First-principles data

Calculations on hydrogen transfer from SiH$_3$Br* to the Sc/Si-terminated ScSi(010) surface (c < a < b axis convention) to give SiH$_2$Br* and H* with RPBE//rev-vdW-DF2 (remark: it probably has a faster way to split; no saddle was found on the path) yield an energy of the proposed path's top above the adsorbed reactant of 0.00 eV and an energy of the proposed path's top relative to the gas-phase reactant of -0.94 eV.
With optB88-vdW//rev-vdW-DF2, we obtain for the reaction Rh(Me-amd)(CO)2* → Rh(CO)2* + Me-amd* on Rh(111) precovered with 5.1 C2H5 per nm² (1.57 nm² cell, Me-amd: N,N'-dimethylacetamidinate) (remark: the same calculation in rev-vdW-DF2 missed its lab check on clean surfaces' barriers; a ligand is bound by another atom than usual; no saddle, and the path may rise further) an energy of the proposed path's top above the adsorbed reactant of 1.41 eV.
Calculations on the reaction Ru(chd)(CO)2* → Ru(chd)(CO)* + CO* on Al/Ru-terminated RuAl(110) (chd: 1,3-cyclohexadiene) with rev-vdW-DF2 (remark: this method missed its lab check; no saddle was found on the path) yield an energy of the proposed path's top above the adsorbed reactant of 0.16 eV.
With RPBE//rev-vdW-DF2, we obtain for the reaction AlH$_3$(N(CH$_3$)$_3$)* → AlH$_2$(N(CH$_3$)$_3$)* + H* on a ruthenium (0001) surface precovered with 5.9 Cl nm⁻² (periodic surface cell of 1.02 square nanometres) (remark: no saddle, as the path falls straight to the products; the top lies below the separated reactants or products) an energy of the proposed path's top above the adsorbed reactant of -0.05 eV and an energy of the proposed path's top relative to the gas-phase reactant of -2.18 eV.
With r²SCAN+rVV10//rev-vdW-DF2, we obtain for the reaction Mo((CH3)3CN)Cl2* → Mo((CH3)3CN)Cl* + Cl* on Mo(110) (remark: the same calculation in rev-vdW-DF2 missed its lab check; a bond is so stretched that an adsorbate may be little more than its pieces; no saddle, as the path falls straight to the products; the top lies below the separated reactants or products) an energy of the proposed path's top above the adsorbed reactant of -0.03 eV.
With RPBE//rev-vdW-DF2, we obtain for the reaction Hf(cyclo[CCHCHCHCH])(N(CH3)2)3* → Hf(N(CH3)2)3* + cyclo[CCHCHCHCH]* on Hf/N-terminated HfN(100) (remark: an adsorbate's ring lies on the surface, and has nearly left its metal; no saddle was found on the path) an energy of the proposed path's top above the adsorbed reactant of 0.82 eV.
With r²SCAN+rVV10//rev-vdW-DF2, we obtain for the reaction Si3H8* → SiH3SiH2* + SiH3* on Si-terminated MnP-type RhSi(011) (axes b < a < c) precovered with 4.4 CH2CHCH2 per nm² (periodic surface cell of 1.58 square nanometres) (remark: the same calculation in rev-vdW-DF2 missed its lab check on clean surfaces' barriers; no saddle, and the path may rise further) an energy of the proposed path's top above the adsorbed reactant of 2.83 eV and an energy of the proposed path's top relative to the gas-phase reactant of 2.35 eV.
Calculations on the reaction Ti(CH3)2Cp2* → Ti(CH3)Cp2* + CH3* on Si-terminated C54-TiSi2(111) precovered with 8.8 Cl per nm² (1.82 nm² cell) with r²SCAN+rVV10//rev-vdW-DF2 (remark: the same calculation in rev-vdW-DF2 missed its lab check on clean surfaces' barriers; the surface itself rearranges; the layer rearranges into a lower form than its reference; the barrier may be far too high, as the path may not begin at the reactant's lowest pose; counts from the reactant's rearranged layer; the top may be too high, as its layer is in a higher form than the reactant's; may include a further rebuilding of the surface; no saddle, and the path may rise further) yield an energy of the proposed path's top above the adsorbed reactant of 0.83 eV.
With r²SCAN+rVV10//rev-vdW-DF2, we obtain for cleavage of hydrogen from surface-bound SiH$_3$I, with SiH$_2$I and H both staying adsorbed, on Mo$_5$Si$_3$(110) terminated by silicon (remark: the same calculation in rev-vdW-DF2 missed its lab check; it probably has a faster way to split; no saddle, as the path falls straight to the products) an energy of the proposed path's top above the adsorbed reactant of 0.20 eV and an energy of the proposed path's top relative to the gas-phase reactant of -1.34 eV.
Calculations on the reaction AlCl3* → AlCl2* + Cl* on Al-terminated γ-TiAl(110) precovered with 8.8 CH3 per nm² (periodic surface cell of 1.37 square nanometres) with RPBE//rev-vdW-DF2 (remark: the surface itself rearranges; the layer rearranges into a lower form than its reference; the layer has a lower arrangement that the search missed; counts from the reactant's rearranged layer; the search may have missed a lower arrangement of the layer; may include a further rebuilding of the surface; the layer is metastable; no saddle, and the path may rise further; the reactant is unbound in this method, so this means little) yield an energy of the proposed path's top above the adsorbed reactant of 0.11 eV.
Calculations on the dissociation of adsorbed HCl into adsorbed Cl and H on the Si-terminated Mo$_3$Si(110) surface precovered with 11.8 N per nm² (periodic surface cell of 1.35 square nanometres) with RPBE//rev-vdW-DF2 (remark: the surface itself rearranges; the layer rearranges into a lower form than its reference; an adsorbed state may be short-lived; the layer has a lower arrangement that the search missed; counts from the reactant's rearranged layer; the top may be too high, as its layer is in a higher form than the reactant's; may include a further rebuilding of the surface; the barrier may be far too high, as the top wasn't joined to the reactant; no saddle, as the path falls straight to the products) yield an energy of the proposed path's top above the adsorbed reactant of 0.48 eV.
With r²SCAN+rVV10//rev-vdW-DF2, we obtain for the reaction Ni(CH2CHCH2)(Cp)* → Ni(Cp)* + CH2CHCH2* on Ni-terminated δ-Ni2Si(100) (axes b < a < c) precovered with 1.9 CH2CHCH2 per nm² (periodic surface cell of 1.05 square nanometres) (remark: the same calculation in rev-vdW-DF2 missed its lab check on clean surfaces' barriers; the layer rearranges into a higher form than its reference, and a lower one may exist; an adsorbate's ring lies on the surface, and has nearly left its metal; no saddle was found on the path) an energy of the proposed path's top above the adsorbed reactant of 0.73 eV.
Calculations on SiHCl$_2$(a) → SiHCl(a) + Cl(a) on the Si-terminated (112) face of the tetragonal polymorph of MoSi$_2$ with RPBE//rev-vdW-DF2 (remark: no saddle, as the path falls straight to the products) yield an energy of the proposed path's top above the adsorbed reactant of 0.48 eV.